Calculated properties

Q: What does r²SCAN give for an O atom (bonded to 4 In at 2.08 to 2.24 Å) in indium zinc oxide (amorphous, 5 In per 1 Zn) (defect-free, quenched sample 3) (remark: such values missed their lab check; a learned potential made the glass)?
A: The nuclear quadrupole coupling constant C_Q of ¹⁷O is 1.08 MHz and the η (EFG) is 0.77.

Q: What does G0W0@ωB97X-D3(BJ)//ωB97X-D3(BJ) give for gaseous MoFCl4 (name: tetrachlorofluoromolybdenum) (remark: not checked against measurements)?
A: The binding energy of occupied level 1 counted down from the HOMO, degenerate levels counted once is 9.8 eV, the binding energy of occupied level 2 counted down from the HOMO, degenerate levels counted once is 11.4 eV, the binding energy of occupied level 3 counted down from the HOMO, degenerate levels counted once is 11.6 eV, the binding energy of occupied level 4 counted down from the HOMO, degenerate levels counted once is 11.8 eV, the binding energy of occupied level 5 counted down from the HOMO, degenerate levels counted once is 12.0 eV and the binding energy of occupied level 6 counted down from the HOMO, degenerate levels counted once is 12.2 eV.